| Compound | Symmetry | System | Theory | Remark | Work function Φ [eV] |
|---|---|---|---|---|---|
| HfPdSi | Pnma | (001) surface, 11.3 Å film | PBEsol | - | 3.96 |
| hexagonal MnNiGe | P63/mmc | (11-20) surface, 8.2 Å film | LDA | - | 4.99 |
| ordered BiSbSe₀.₅Te₂.₅ | - | neutral V_Bi (next to 1 Se and 5 Te) in a sheet, 20-atom cell | PBEsol | doubtful | 5.24 |
| (010) ordered In₀.₅Al₀.₅N surface | Pmn2₁, #31 | 11.8 Å film | LDA | - | 5.20 |
| (100) WMo₂ surface | Fmmm, #69 | 6.3 Å film | PBEsol | - | 4.09 |
| CoNi2Si6 | I4/mmm | (100) surface, 7.6 Å film | PBE | - | 4.88 |
| breithauptite (NiSb) | P63/mmc | (10-10) surface, 6.9 Å film | PBE | - | 4.62 |
| (112̄0) CoNiSi₄ surface | R3̄m, #166 | 5.7 Å film | PBE | - | 4.96 |
| TiPt₂TeSSe₄ | - | sheet | PBEsol | - | 4.67 |
| TiTaN2 | P-3m1 | (10-10) surface, 5.1 Å film | PBE | - | 4.11 |
| (010) ordered Hf₀.₅Ti₀.₅Si₂ surface | Amm2, #38 | 7.2 Å film | PBEsol | - | 4.54 |
| (112̄0) Fe₂AsI surface | P6̄m2, #187 | 7.5 Å film | PBE | - | 4.18 |